First-principles data

Q: What does r2SCAN give for LaTcPO [P4/nmm] (remark: the magnetic order is undecided)?
A: The maximum local magnetic moment is 0.29 μ_B, the magnetization is 0.06 T, the magnitude of the spin polarization at the Fermi level is 14 % and the lowest energy among non-FM spin configurations, referenced to FM is 8 meV per magnetic atom.

Task: estimate the r²SCAN+rVV10 result for Cs1 F2 O2 Ta1 [P-62m].
Answer: magnetization M 0.0 μ_B/atom

Task: estimate the r²SCAN+rVV10 result for Ba1 Bi1 Li1 Te1 [P4/nmm].
Answer: enthalpy of formation -1.3 eV per atom

Task: estimate the r²SCAN+rVV10 result for CaEuSnCl6 [P-6].
Answer: enthalpy of formation -2.2 eV per atom

Q: What does r²SCAN+rVV10 give for P2 Te2 Zr3 [R-3m]?
A: The enthalpy of formation is -1.4 eV per atom.

Q: What does r2SCAN give for Fe1 In1 O4 Zn1 [R3m]?
A: The atomic volume is 12 Å³ per atom.

Task: estimate the r²SCAN+rVV10 result for Li4CuCl5 [Cmmm].
Answer: formation energy with respect to competing phases 38 meV atom⁻¹

Task: estimate the r2SCAN result for B1 Ca2 N2 Pd1 [P4/mmm].
Answer: enthalpy of formation -0.9 eV per atom

Q: What does the Bethe-Salpeter equation (on r²SCAN's bands) give for Ca1 Cl6 Sr2 [P-62m]?
A: The Eb^BSE (lowest singlet exciton) is 0.638 eV, the first bright exciton energy above S1 is 0.000 meV, the first bright exciton's total oscillator strength is 0.37 per nm³, the first bright exciton's oscillator strength in its most strongly absorbed polarisation is 0.6 per nm³ and the singlet–triplet energy gap ΔEST is 36.9 meV.

Task: estimate the r²SCAN+U result for Li2 O3 Ti1 [C2/c].
Answer: enthalpy of formation -2.9 eV per atom
Experimentally, Li2 O3 Ti1 (A) has a formation enthalpy of -1670.7 kJ/mol (298 K).

Task: estimate the r2SCAN result for B3 O8 Sc1 Si1 [P2₁/c].
Answer: magnetization M 0.0 μ_B/atom

Q: What does HSE06+D3 give for P2 S6 Zn2 [C2/m]?
A: The enthalpy of formation is -0.5 eV per atom.

Q: What does r2SCAN give for Cu1 Ge1 Li1 Pd1 [F-43m]?
A: The enthalpy of formation is -0.4 eV per atom.

Q: What does a learned potential, at 300 K with vibrations, on a structure that the potential relaxed and DFT didn't give for B2 Cu1 Ir4 Mg2 Si1 [P4/mbm]?
A: The V(300 K) from an ML potential including phonons is 12.39 Å³ per atom.

Task: estimate the r²SCAN with independent particles and HSE06's gap, at 589 nm result for B2 Na3 Nb3 O12 [P-62m].
Answer: Δn at 589 nm (for hν < direct Eg) 0.081 and refractive index n at 589 nm (below the direct band gap) 2.05

Task: estimate the r2SCAN result for Ge2 I6 Na1 Rb1 [P2₁].
Answer: atomic volume 38 Å³ per atom